DFT results

- OH-terminated α-cristobalite SiO₂(101) bearing 4.9 single Si–OH groups per square nanometer, surface O atom (bonded to Si, and to Si of the adsorbate; 0.3 Å below the adsorbate-free surface's top heavy atom) beside the adsorbed product of the step O-H* + SiMe(OMe)3 → O-SiMe(OMe)2* + MeOH, coverage 0.61 per nm²: HSE06 ΔSCF on r2SCAN+rVV10 geometries (remark: its lab check passed, but had no case like this; the product may have lower forms) BE(O 1s) relative to E_vac of the surface prior to adsorption (single-line experimental calibration) 538.06 eV, O 1s CLS relative to the substrate component 0.11 eV
- hydroxylated α-Al₂O₃(0001) surface with 15.3 bridging OH groups per nm², O atom (in a molecule with no bond to the surface; bonded to H and P; donating an H bond to O; one of 2 alike) of intact adsorbed BuPO3H2, coverage 0.73 per nm²: HSE06 ΔSCF on r2SCAN+rVV10 geometries (remark: its lab check passed, but had no case like this) BE(O 1s) relative to E_vac of the surface prior to adsorption (single-line experimental calibration) 536.74 eV, O 1s CLS relative to the substrate component 2.58 eV